First-principles data

formula & symmetry & system & functional & electrical resistivity at 300 K [μΩ·cm] \\
\hline
CoPtAl5 & Cm, No. 8 & on the lattice of CoNiAl5 & r²SCAN & 12.8 \\